DFT results

HSE06 hybrid DFT predicts that a $\mathrm{Mo_{Ge}}$ center in ordered GeSe$_{0.25}$S$_{0.75}$ (P$\bar{1}$) (ordered compound, not a random alloy, Wyckoff site 2i, 3 × S at d$_{avg}$ = 2.44 Å) has a 300 K emission peak width (FWHM) for capture of a CBM electron by the +1 charge state of 0.27 eV.
DD-RSH-CAM gives a $\mathrm{Co_{Hf}}$ center in ordered Hf$_{0.5}$Zr$_{0.5}$O$_2$ (Cmmm) (remark: this method missed its lab check on levels) a 300 K emission peak width (FWHM) for capture of a CBM electron by the -1 charge state of 0.76 eV.
DD-RSH-CAM predicts that vanadium replacing Ge in alpha-quartz GeO$_2$ (P3$_1$21) (remark: this method missed its lab check on levels) has a 300 K emission peak width (FWHM) for capture of a CBM electron by the +1 charge state of 0.98 eV.
HSE06 hybrid DFT predicts that a $\mathrm{Rh_{W}}$ center in WO$_3$ (P2$_1$/c) (remark: a charge may not be stable) has an emission bandwidth at room temperature for hole capture by a center of charge -2 of 0.62 eV.
HSE06 hybrid DFT predicts that a $\mathrm{Pt_{Al}}$ center in zincblende AlSb has a 300 K emission peak width (FWHM) for capture of a CBM electron by the 0 charge state of 0.24 eV.
HSE06 hybrid DFT predicts that Bi replacing Al in monoclinic GaAl7N8 (Cm) (alloy with ordered site occupancy, 4b crystallographic site with 4 adjacent nitrogen atoms, 1.89 Å away on average) has a 300 K emission peak width (FWHM) for capture of a CBM electron by the +1 charge state of 0.58 eV.
HSE06 hybrid DFT predicts that a $\mathrm{Ir_{Mo}}$ center in alpha-MoTe$_2$ has an emission bandwidth at room temperature for hole capture by a center of charge -1 of 0.24 eV.
HSE06 hybrid DFT gives Bi on Y's site in YAl3N4 (Cm) (an ordered alloy) a 300 K emission peak width (FWHM) for capture of a CBM electron by the +2 charge state of 0.61 eV.
HSE06 hybrid DFT gives a $\mathrm{Ru_{Zn}}$ center in ordered Mg$_{0.125}$Zn$_{0.875}$Se (F$\bar{4}$3m) (chemically ordered alloy, 4b site, 4 Se neighbors, mean bond length 2.47 Å) an emission bandwidth at room temperature for hole capture by a center of charge -1 of 0.24 eV.
HSE06 hybrid DFT predicts that a $\mathrm{Pd_{i}}$ center in Al$_7$BN$_8$ (Cm) (chemically ordered alloy) (remark: a lower state may be missing; this method missed its lab check on levels) has a 300 K emission peak width (FWHM) for capture of a CBM electron by the +1 charge state of 0.64 eV.
DD-RSH-CAM predicts that a $\mathrm{P_{i}}$ center in ordered AlSb$_{0.5}$As$_{0.5}$ (P$\bar{4}$m2) (chemically ordered alloy) (remark: a lower state may be missing; this method missed its lab check on levels) has an emission bandwidth at room temperature for hole capture by a center of charge -1 of 0.29 eV.
DD-RSH-CAM predicts that a $\mathrm{Pt_{i}}$ center in luzonite Ga$_{0.75}$Al$_{0.25}$As (chemically ordered alloy) (remark: a lower state may be missing; this method missed its lab check on levels) has a 300 K emission peak width (FWHM) for capture of a CBM electron by the +1 charge state of 0.24 eV.